At the optB88-vdW//r²SCAN+rVV10 level, an inhibitor layer of hexamethyldisilazane (bound by SiMe3(NHSiMe3) → Si2C6H18N* + ½ H2) on bare (111) face of copper (surface cell area 1.48 nm²) (remark: r2SCAN+rVV10 missed its lab check on layers' densities and losses; this layer may not form) shows a reaction energy per newly adsorbed molecule as the surface density rises from 0 to 0.7 molecules/nm² of 0.06 eV, a reaction energy per newly adsorbed molecule as the surface density rises from 0.7 to 1.3 molecules/nm² of -0.29 eV and a reaction energy per newly adsorbed molecule as the surface density rises from 1.3 to 2 molecules/nm² of -0.06 eV.